DFT results

| formula | symmetry | case | method | result |
|---|---|---|---|---|
| Al2Ga4N3P3 | C222 | - | DFT-r2SCAN | formation energy from the elements -0.51 eV per atom |
| Ca4As2BrI | R-3m | +1.5% shear strain between [11-20] and [1-100] | DFT-r2SCAN | E(ε) − E(0) 0.539 meV per atom; tangential stress 0.388 GPa |
| Zn4CuRuLa2 | Amm2 | - | DFT-PBEsol | bulk resistivity at room temperature 65.5 uOhm cm |
| AlAuS2 | Pccm | - | PET-OMat-S+D3(BJ) (machine-learned potential) | modulus of rigidity (Hill average) 16.46 GPa; Hill-averaged Young's modulus 41.40 GPa; energy difference ΔE with respect to the R-3m phase 79.97 meV per atom; Poisson's ratio from the Hill-averaged bulk and shear moduli 0.258 |
| Hf2S2SeTe | P3m1 | - | r²SCAN+rVV10+SOC | formation energy from the elements -1.54 eV per atom |
| AlGa4P2As3 | R3m | +3% biaxial strain in the (0001) plane, other dimensions held | DFT-HSE06 | theoretical smallest valence-to-conduction band gap at the same k-point 1.393 eV; E(ε) − E(0) 22.92 meV per atom; mean in-plane stress σ∥ (positive = tensile) 5.215 GPa |
| Ti2WMoS2Se6 | Pmm2 | -2% biaxial strain in the (010) plane | HSE06+D3(BJ) | atomic volume 18.5 Å3/atom |
| AlRu2Si | Fm-3m | -0.5% uniaxial strain along [110] | DFT-HSE06 | lowest Γ-point phonon frequency excluding acoustic modes (imaginary reported as negative) 218.6 cm⁻¹ |
| Zr2ZnAl | Cmmm | - | MS-PBEl | electronic density of states near the Fermi level (within about 0.2 eV) 0.696 states/eV per atom; average vF 3.454 10⁵ m/s |
| CuAuAgSbTe4 | P222 | - | DFT-PBEsol | electronic density of states near the Fermi level (within about 0.2 eV) 0.580 states/eV per atom; modulus of rigidity (Hill average) 21.35 GPa; Hill-averaged Young's modulus 56.22 GPa; Poisson's ratio from the Hill-averaged bulk and shear moduli 0.317; longitudinal acoustic velocity (polycrystalline average) 3.141 km/s; transverse sound velocity vt of the polycrystalline aggregate 1.626 km/s |
| Pb2VI6 | C2/m | on the lattice of VSn2I6 | rVV10 | magnetization M 0.33 Bohr magnetons per atom |
| TiCsO6I | P312 | - | DFT (LDA) | theoretical smallest valence-to-conduction band gap at the same k-point 1.866 eV |